Computed values

| formula | symmetry | functional | Ti–neighbour distance averaged over the 14 closest atoms [Å] |
|---|---|---|---|
| Pd2TiZr3 | Amm2 | DFT-r2SCAN | 3.113 |